First-principles data

Formula  Symmetry  Case  Functional  Remark  Result
ZrHfSe4  Pmmn  -  HSE06@PBE  doubtful: the step to a band edge, which was taken from another method's bands, may not hold here  computed Eg 1.05 eV
tetragonal NaLi2CuTiSe4  P-42m  -  rVV10  doubtful: it includes the strain energy of another functional's geometry  enthalpy of formation -1.01 eV per atom
hexagonal FeCo2Ni  P-6m2  -  EAM (force field)  -  arithmetic mean of the Voigt and Reuss shear moduli 56.65 GPa; isotropic Young's modulus in the Voigt–Reuss–Hill (VRH) scheme 152.6 GPa; C11 247.2 GPa; C12 157.6 GPa; C13 94.06 GPa; C33 306.2 GPa
trigonal Ag3AuI4  P3m1  -  PBE+D3(BJ)  -  hole eff. mass (directional harmonic avg.) 0.697 mₑ
cubic CdNi3O4  Pm-3m  -  PW91  -  density of states within about 0.2 eV of the Fermi energy 0.380 states/eV per atom; spin polarisation of the electronic states near the Fermi level -26.28 %; maximum site-projected spin moment 1.559 μB
CaF2-type cobalt disilicide  -  -  PBEsol  -  density of states within about 0.2 eV of the Fermi energy 0.341 states/eV per atom; avg. Fermi velocity vF 7.545 10⁵ m/s
rhombohedral ScInO3  R-3  -  PBEsol  -  enthalpy of formation -2.63 eV per atom
In2SeS  -  sheet  PBE  doubtful  EA 4.59 eV
orthorhombic FeCo3  Pmm2  -3% biaxial strain in the (010) plane  PBE  -  unit-cell edge length a 2.434 Å; cell length b 4.187 Å; c 4.183 Å; ρ 9.062 g/cm³; mean distance to the closest neighbouring atom 2.413 Å; shortest Fe nearest-neighbour distance 2.418 Å
PtTe2  -  sheet  r2SCAN  -  VBM depth below vacuum 4.92 eV
trigonal VTa2NbN4  P3m1  on the lattice of ZrTa2NbN4  PBE  -  density of states within about 0.2 eV of the Fermi energy 0.397 states/eV per atom; spin polarisation of the electronic states near the Fermi level 10.56 %; maximum site-projected spin moment 0.202 μB
rhombohedral PdPtSe2  R3m  -  r²SCAN+rVV10  -  density of states within about 0.2 eV of the Fermi energy 0.514 states/eV per atom; avg. Fermi velocity vF 6.602 10⁵ m/s
rhombohedral Ag2TaNbO6  R3  -  HSE06@PBE  -  computed Eg 3.64 eV
rhombohedral Mg2Zn5O7  R3m  -  rigid-ion Morse (force field)  without LO-TO splitting  highest phonon wavenumber at q = 0 (without LO–TO splitting) 712 1/cm
monoclinic NaAgIn2S4  C2/m  -  PET-MAD-S 1.6+D3(BJ) (machine-learned potential)  -  softest optical mode frequency at q = 0 (negative if unstable) 32.01 1/cm
tetragonal Mn3Co3Pt2  P4mm  -2.4% uniaxial strain along [110]  PBE  not the ground state  average lateral strain 0.661 %